Task: estimate the PBE0@PBE result for Ba₃GaN₃ (P6₃/m, #176).
Answer: theoretical bandgap 1.94 eV